First-principles data

Within HSE12s+SOC, Pt on the Ni site (PtNi) in ZrNiB4 (Cmmm) (1/4 substitution) is found to have a DOS within ~0.4 eV of E_F of 0.216 states/eV per atom.
A (11-20)-oriented surface of Mn4AlSnC2 (P-6m2) (4.4 Å thick film) was studied in HISS (remark: not the ground state; doubtful), where its work function φ equals 3.99 eV.
Within PBEsol+DMFT, NaCoNi2O6 (C2/m) is found to have a highest long-lived on-site d-electron moment in the paramagnetic (PM) phase of 0.044 μB and a largest instantaneous d-electron local moment of 1.184 μB.
Within LDA, Te on the S site (TeS) in SnS2 (C2/m) (1/24 substitution) (remark: doubtful: it includes the strain energy of another functional's geometry) is found to have a substitution energy E_sub of 0.62 eV.
RbK2Bi (P-6m2) was studied in r2SCAN+D4, where its electron band mass equals 0.11 m_e.
A (11-20) film of Rb2YScS4 (about 8 Å thick) was studied in HSE06, where its IP equals 5.04 eV.
Mg on the Ag site (MgAg) (5-fold site) in Ag2Cr2O7 (P-1) (1/8 substitution) was studied in HSE06 (remark: doubtful), where its computed largest spacing between adjacent energy levels near the Fermi level equals 1.543 eV.
A (110)-oriented surface of pyrite-type GeN2 (6.6 Å thick film) was studied in TPSS (remark: doubtful: it includes the strain energy of another functional's geometry), where its γ_surf equals 2.31 J/m².